{"compound": "Ba₃Al₂Se₆", "space_group": "I4/mmm, no. 139", "method": "BLYP", "remark": "doubtful: it includes the strain energy of another functional's geometry", "energy of formation [eV per atom]": -1.53}
{"compound": "TiRh₅", "space_group": "Cmmm, no. 65", "method": "MACE-MPA-0 (machine-learned potential)", "energy of formation [eV per atom]": -0.41}
{"compound": "Ti₄CrPt₃", "space_group": "P4/mmm, no. 123", "method": "PBEsol", "density of states within about 0.2 eV of the Fermi level [states/eV per atom]": 1.039}
{"compound": "Pb₂CdSnSe₄", "space_group": "R3̄m, no. 166", "method": "WC", "calculated smallest direct gap [eV]": 0.171}
{"compound": "Sc2GeSe4", "space_group": "Fd-3m", "method": "r2SCAN", "elastic constant C44 [GPa]": 8.48, "Poisson's ratio (Hill average)": 0.421, "longitudinal speed of sound in a polycrystal [km/s]": 3.931, "transverse speed of sound in a polycrystal [km/s]": 1.451, "elastic Debye temperature [K]": 165.8}
{"compound": "Li₂PbSnS₂Se₂", "space_group": "P4̄2m, no. 111", "system": "ordered P2 structure with 67% unlike-atom pairs", "method": "PBEsol", "energy relative to the C2 order [meV/atom]": 9.097}
{"compound": "TiZr₂C₂", "space_group": "Immm, no. 71", "system": "same cell size and shape as HfZr₂C₂", "method": "SevenNet-0 (machine-learned potential)", "bulk modulus [GPa]": 120}
{"compound": "manganese(II) hexafluorotitanate", "space_group": "Fm3̄m, no. 225", "method": "PET-OMat-S (machine-learned potential)", "longitudinal speed of sound in a polycrystal [km/s]": 5.597, "transverse speed of sound in a polycrystal [km/s]": 2.082, "elastic Debye temperature [K]": 278.1}
{"compound": "W₂ReS₄Se₂", "space_group": "Cm, no. 8", "method": "BEEF-vdW", "remark": "doubtful: it includes the strain energy of another functional's geometry", "energy of formation [eV per atom]": -0.53}
{"compound": "In₄Al₃PAs₆", "space_group": "R3m, no. 160", "method": "HSE06", "calculated smallest direct gap [eV]": 1.196}
{"compound": "ordered LaIn₀.₂₅Ga₀.₇₅O₃", "space_group": "P1̄, no. 2", "method": "r2SCAN", "energy of formation [eV per atom]": -2.91}
{"compound": "Ti₂Mo₂Ru", "space_group": "I4/mmm, no. 139", "system": "+2.4% uniaxial strain parallel to [100]", "method": "MACE-MPA-0 (machine-learned potential)", "energy relative to the unstrained cell [meV/atom]": 9.402, "uniaxial stress, positive in tension [GPa]": 8.059}